Within DD-PBE0 on HSE06 geometries, the In_Si–Ga_Si complex in diamond cubic Si (Fd-3m) (charge -1, spin 1/2, about C3v symmetry, nucleus: In with 3 Si at 2.52 Å and 1 Ga at 2.68 Å, part of the defect, 2.68 Å from the atom with the most spin) is found to have a net spin on the atom (in its Voronoi cell) of 0.213 electrons.
Within LAK on r²SCAN geometries, a Zn atom (bonded to 4 O; 3.72 Å from the defect) at an O vacancy holding one H (charge +1; as H on metal; the missing O was bonded to 2 In and 2 Zn; nearest metals In at 1.9 Å, Zn at 1.9 Å, In at 2.4 Å, Zn at 2.4 Å and Zn at 3.7 Å) in amorphous oxide with a metal composition of In:Ga:Zn = 2:1:3 (remark: such values missed their lab check; a learned potential made the glass) is found to have a quadrupole coupling C_Q of ⁶⁷Zn of 20.4 MHz.
Within ωB97M-V//ωB97X-D3(BJ), gaseous ZrF2Cl2 (name: dichlorodifluorozirconium) (remark: not checked against measurements) is found to have an adiabatic ionization energy of 11.39 eV, a vertical electron affinity of 0.32 eV, an adiabatic electron affinity of 1.20 eV and an anion vertical detachment energy of 2.16 eV.
an N vacancy with added H near the Si3N4/Si(001) interface (located in Si, interface 1 at a distance of 0.1 Å) was studied in HISS (remark: one site in one model; includes a wider rearrangement of the stack; not checked against measurements), where its passivation reaction energy (negative if exothermic) exchanging atoms with H2 molecules (Fermi level at mid-gap of Si) equals -1.24 eV.